Simulation summary

According to GW (G₀W₀@r²SCAN), BaNd2PdO5 (space group P4/mbm) (remark: 4f levels left out) has a computed energy gap of 4.20 eV.
At the DFT (r2SCAN) level, monoclinic Rb4MoF10 (space group Cm, no. 8) shows a computed energy gap of 1.25 eV.
At the hybrid DFT (HSE06) level, monoclinic Rb2MgUTe4 (space group P2/m, no. 10) shows a computed energy gap of 1.63 eV.
At the hybrid DFT (HSE06) level, monoclinic BaRh2Si2 (space group P2_1/c, no. 14) shows a computed energy gap of 0.00 eV.
At the hybrid DFT (HSE06) level, triclinic C14H15ClN4O (space group P-1, no. 2) shows a computed energy gap of 4.05 eV.
At the r²SCAN+rVV10 level, TlCePdSe3 (space group P21/m) shows a computed energy gap of 0.00 eV.
At the hybrid DFT (HSE06) level, orthorhombic Cs2AgNbSe4 (space group Fddd, no. 70) shows a computed energy gap of 2.67 eV.
At the hybrid DFT (HSE06) level, monoclinic SrLaMnTiO6 (space group Pc, no. 7) shows a computed energy gap of 2.02 eV.
According to hybrid DFT (HSE06), orthorhombic Ca2MnO4 (space group Pbam, no. 55) has a computed energy gap of 2.80 eV.
At the DFT (r2SCAN) level, orthorhombic TaIrB3 (space group Cmcm, no. 63) shows a computed energy gap of 0.00 eV.
According to hybrid DFT (HSE06), In2TiO5 (space group Cmcm) has a computed energy gap of 4.17 eV.
At the hybrid DFT (HSE06) level, monoclinic Ge2P2Se6 (space group Pc, no. 7) shows a computed energy gap of 2.19 eV.